Cd4Te3Se (space group P-43m), (210) surface | r²SCAN+rVV10 | surface energy γ 0.57 J/m2
rhombohedral MgSi2P2Cl2 (space group R3m, #160), (0001) slab | r²SCAN+rVV10 | surface energy γ 0.11 J/m2
orthorhombic BPH6 (space group Pmn21, #31), (101) slab | r²SCAN+rVV10 (remark: may be polar) | surface energy γ 0.35 J/m2
BaPd2Al2 (space group P4/nmm), (103) surface | r²SCAN | surface energy γ 0.83 J/m2
xenotime YPO4 (space group I41/amd, #141), (310) slab | r²SCAN+rVV10 | surface energy γ 1.13 J/m2
CaAs2O6 (space group P63/mcm), (10-13) surface | r²SCAN | surface energy γ 1.00 J/m2
tetragonal SrNi2P2 (space group I4/mmm, #139), (116) slab, no spin | r²SCAN | surface energy γ 0.88 J/m2
monoclinic Cs4MgBi2 (space group P21/c, #14), (011) slab | r²SCAN | surface energy γ 0.15 J/m2
orthorhombic La2BeO4 (space group Pnma, #62), (110) slab | r²SCAN | surface energy γ 0.82 J/m2
hexagonal (SF3)(BF4) (space group P63mc, #186), (10-10) slab | r²SCAN+D3 | surface energy γ 0.15 J/m2
trigonal In2TeO6 (space group P321, #150), (11-20) slab | r²SCAN | surface energy γ 1.34 J/m2
NaTaTe2 (space group P63/mmc), (10-10) surface | r²SCAN | surface energy γ 0.34 J/m2
tetragonal Al4Si3O12 (space group I-42d, #122), (100) slab | r²SCAN | surface energy γ 1.87 J/m2
ThHf2O6 (space group C2/m), (10-1) surface | r²SCAN | surface energy γ 0.96 J/m2
orthorhombic TiPdPb (space group Pnma, #62), (101) slab | PBEsol | surface energy γ 1.39 J/m2
BiSnSbO6 (space group P312), (0001) surface, another cut | r²SCAN (remark: may be polar) | surface energy γ 2.24 J/m2